r2SCAN meta-GGA run on Nb3CN2 [C2/m], under uniaxial strain of +3.6% in the [001] direction, other dimensions fixed finished: density of electronic states g(E) within roughly 0.4 eV on either side of the Fermi level = 0.380 states/eV per atom, total energy per atom referenced to zero strain = 21.05 meV per atom, tension-positive uniaxial stress = 16.17 GPa
GGA-PBE run on ordered Zr0.5Ti0.5H [Pm], +1.5% (001) biaxial strain finished: density of electronic states g(E) within roughly 0.4 eV on either side of the Fermi level = 0.656 states/eV per atom, total energy per atom referenced to zero strain = 3.129 meV per atom, ⟨σ∥⟩ (tension positive) = 2.997 GPa
r2SCAN+rVV10 run on cesium lanthanum bismuth oxide (CsLaBi2O7) [P4/mmm], at the lattice parameters of CsLaNb2O7 (remark: doubtful) finished: density of electronic states g(E) within roughly 0.4 eV on either side of the Fermi level = 0.047 states/eV per atom
GGA-PBE run on titanium iridium oxide (TiIrO4) [P2_1/c], [001] axis strained uniaxially by -1.5% finished: density of electronic states g(E) within roughly 0.4 eV on either side of the Fermi level = 0.387 states/eV per atom, total energy per atom referenced to zero strain = 1.323 meV per atom, tension-positive uniaxial stress = -2.566 GPa
r2SCAN+rVV10 run on tantalum vanadium nitride (TaVN2) [P3m1] finished: density of electronic states g(E) within roughly 0.4 eV on either side of the Fermi level = 0.535 states/eV per atom
GGA-PBE run on titanium carbide (Ti8C5) [R-3m], at 8 gigapascals finished: density of electronic states g(E) within roughly 0.4 eV on either side of the Fermi level = 0.491 states/eV per atom
rVV10 run on MnFe2Sn intermetallic [P4/mmm] finished: density of electronic states g(E) within roughly 0.4 eV on either side of the Fermi level = 0.971 states/eV per atom, spin polarisation in the vicinity of the Fermi level = 1.94 %, maximum local spin moment = 2.656 Bohr magnetons
GGA-PBE run on Cd5HgTe6 [C2/m] finished: density of electronic states g(E) within roughly 0.4 eV on either side of the Fermi level = 0.213 states/eV per atom
r2SCAN meta-GGA run on niobium tungsten molybdenum sulfide (NbWMo2S8) [Cm], at 4.5 gigapascals (remark: doubtful) finished: density of electronic states g(E) within roughly 0.4 eV on either side of the Fermi level = 0.225 states/eV per atom
rev-vdW-DF2 run on titanium molybdenum tungsten telluride (TiMo2WTe8) [Pmm2], under biaxial strain of +3% in the (010) plane, other dimensions fixed finished: density of electronic states g(E) within roughly 0.4 eV on either side of the Fermi level = 0.406 states/eV per atom, total energy per atom referenced to zero strain = 18.96 meV per atom, ⟨σ∥⟩ (tension positive) = 3.844 GPa
GGA-PBE run on Fe2GeN4 [Fd-3m] finished: density of electronic states g(E) within roughly 0.4 eV on either side of the Fermi level = 0.398 states/eV per atom, spin polarisation in the vicinity of the Fermi level = -72.22 %, maximum local spin moment = 1.763 Bohr magnetons
GGA-PBEsol run on Be3MnAu3Hg [R3], -1.5% biaxial strain in the (0001) plane finished: density of electronic states g(E) within roughly 0.4 eV on either side of the Fermi level = 0.307 states/eV per atom, maximum local spin moment = 3.704 Bohr magnetons, total energy per atom referenced to zero strain = 3.697 meV per atom, ⟨σ∥⟩ (tension positive) = -2.742 GPa
PBE+D3(BJ) run on tungsten rhenium sulfide (W3ReS8) [P-6m2] finished: density of electronic states g(E) within roughly 0.4 eV on either side of the Fermi level = 0.243 states/eV per atom, spin polarisation in the vicinity of the Fermi level = 15.32 %
GGA-PBEsol run on manganese silicide (Mn5Si3) [P6_3/mcm], under uniaxial strain of +2% in the [11-20] direction, other dimensions fixed finished: density of electronic states g(E) within roughly 0.4 eV on either side of the Fermi level = 1.202 states/eV per atom, tension-positive uniaxial stress = 8.701 GPa
rSCAN run on Sn2TaGeO8 [Pmm2] (remark: doubtful: the average over energy may be far from the value at the Fermi level itself, and can even change the other way) finished: density of electronic states g(E) within roughly 0.4 eV on either side of the Fermi level = 0.166 states/eV per atom
r2SCAN+rVV10 run on MnFe6Co intermetallic [I4/mmm] finished: density of electronic states g(E) within roughly 0.4 eV on either side of the Fermi level = 0.721 states/eV per atom, spin polarisation in the vicinity of the Fermi level = -52.37 %, maximum local spin moment = 3.215 Bohr magnetons
LAK run on RuCoNiGe6 [C2/m] finished: density of electronic states g(E) within roughly 0.4 eV on either side of the Fermi level = 0.406 states/eV per atom
GGA-PBE run on tungsten titanium molybdenum selenide (W2TiMoSe8) [Pmm2], +1% (010) biaxial strain finished: density of electronic states g(E) within roughly 0.4 eV on either side of the Fermi level = 0.296 states/eV per atom
r2SCAN meta-GGA run on ordered SnS0.5Se1.5 [P-3m1] (remark: doubtful) finished: density of electronic states g(E) within roughly 0.4 eV on either side of the Fermi level = 0.345 states/eV per atom
r2SCAN meta-GGA run on ordered W0.5Mo0.5N [P3m1], ordered P3m1 structure with 6% unlike-atom pairs finished: density of electronic states g(E) within roughly 0.4 eV on either side of the Fermi level = 0.360 states/eV per atom
GGA-PBE run on yttrium scandium nitride (YSc5N6) [P-3m1], under biaxial strain of +2.4% in the (0001) plane, other dimensions fixed finished: density of electronic states g(E) within roughly 0.4 eV on either side of the Fermi level = 0.036 states/eV per atom
DFT-LDA run on copper nickel selenide (CuNiSe2) [P3m1], under biaxial strain of +2% in the (0001) plane, other dimensions fixed finished: density of electronic states g(E) within roughly 0.4 eV on either side of the Fermi level = 0.614 states/eV per atom
optB88-vdW run on Ga2AlN2P [P3m1], +0.75% (0001) biaxial strain finished: density of electronic states g(E) within roughly 0.4 eV on either side of the Fermi level = 0.063 states/eV per atom
r2SCAN meta-GGA run on strontium lanthanum silicide (Sr3LaSi8) [R32] finished: density of electronic states g(E) within roughly 0.4 eV on either side of the Fermi level = 0.329 states/eV per atom
SCAN run on Pd2Ag7Cu3Sn4 intermetallic [Pm], under uniaxial strain of -3.6% in the [001] direction, other dimensions fixed finished: density of electronic states g(E) within roughly 0.4 eV on either side of the Fermi level = 0.293 states/eV per atom
GGA-PBE run on BaFe2Al9 intermetallic [P6/mmm] (remark: doubtful) finished: density of electronic states g(E) within roughly 0.4 eV on either side of the Fermi level = 0.530 states/eV per atom
GGA-PBE run on tantalum tungsten oxide (TaW2O8) [Amm2], under uniaxial strain of +1.6% in the [010] direction, other dimensions fixed finished: density of electronic states g(E) within roughly 0.4 eV on either side of the Fermi level = 0.193 states/eV per atom
PBE+U run on vanadium iridium niobium oxide (VIr2NbO8) [Pm] (remark: doubtful: the average over energy may be far from the value at the Fermi level itself, and can even change the other way) finished: density of electronic states g(E) within roughly 0.4 eV on either side of the Fermi level = 0.329 states/eV per atom
GGA-PBE run on vanadium aluminum selenide (V4AlSe8) [F-43m] finished: density of electronic states g(E) within roughly 0.4 eV on either side of the Fermi level = 0.370 states/eV per atom, maximum local spin moment = 1.274 Bohr magnetons
GGA-PBE run on titanium molybdenum sulfide (TiMo3S8) [P-6m2], -2% (0001) biaxial strain (remark: doubtful: the average over energy may be far from the value at the Fermi level itself, and can even change the other way) finished: density of electronic states g(E) within roughly 0.4 eV on either side of the Fermi level = 0.130 states/eV per atom
r2SCAN+rVV10 run on strontium titanium ruthenium oxide (Sr3TiRuO7) [I4mm] finished: density of electronic states g(E) within roughly 0.4 eV on either side of the Fermi level = 0.134 states/eV per atom, spin polarisation in the vicinity of the Fermi level = -61.81 %
revPBE run on TiRu3O8 [Immm], +0.8% biaxial strain in the (001) plane finished: density of electronic states g(E) within roughly 0.4 eV on either side of the Fermi level = 0.678 states/eV per atom